Simulation summary

At the r2SCAN meta-GGA level, YPt$_3$As (No. 107) shows a mean interband ε2 from 800 to 2500 nm of 30.

According to r2SCAN+rVV10, GeTe$_2$ (No. 15) has a field gradient Vzz (Ge) of 1.05 ×10²¹ V/m², a field gradient's asymmetry (Ge) of 0.03, a quadrupole coupling size (Ge) of 4.98 MHz, a highest NQR line (Ge) of 0.830 MHz, a field gradient Vzz (Te) of -62.3 ×10²¹ V/m² and a field gradient's asymmetry (Te) of 0.38.

According to HSE06 hybrid DFT, Ho$_2$(CO$_3$)(OH)$_4$ (No. 14) (remark: 4f levels left out) has a calculated band gap of 6.97 eV.

According to r2SCAN with spin–orbit coupling, Ba$_2$As$_6$O$_{11}$ (No. 2) has a valence spin splitting of 0.00 meV, a valence spin splitting coefficient α of 0.00 eV Å, a conduction spin splitting of 0.00 meV and a conduction spin splitting coefficient α of 0.00 eV Å.

According to r2SCAN meta-GGA, LaY2Sn7 (Cmmm) has an interband ε2 (3 eV) of 12 and an interband ε2 (5 eV) of 6.7.

At the r2SCAN meta-GGA level, the lead copper plutonium sulfide PbCuPuS3 (P21/m) shows an effective density of valence states at 300 K of 7.4e+19 per cm³, a distance to the next valence band of its spin of 0.00 eV and a distance to the valence top of the other spin of 0.83 eV.

According to r2SCAN with spin–orbit coupling, C$_5$H$_7$Cl$_2$N$_5$O (No. 62) has a valence spin splitting of 0.00 meV, a valence spin splitting coefficient α of 0.00 eV Å, a conduction spin splitting of 0.00 meV and a conduction spin splitting coefficient α of 0.00 eV Å.

At the HSE06 hybrid DFT level, PuCuAsO (No. 129) shows a calculated band gap of 0.00 eV.

At the HSE06 hybrid DFT level, MgSc$_2$Hf$_3$N$_6$ (No. 12) shows a calculated band gap of 0.00 eV.

At the r2SCAN+rVV10 level, Mg$_4$NCl$_5$ (No. 12) shows a mean electron mass of 0.37 electron masses.

At the r2SCAN meta-GGA level, YNiAl (No. 189) shows a mean Bader charge (Y) of 1.55 e, a mean Bader charge (Ni) of -2.04 e and a mean Bader charge (Al) of 0.49 e.

According to HSE06 hybrid DFT, Ba4SrMn2O9 (P321) has a calculated band gap of 4.00 eV.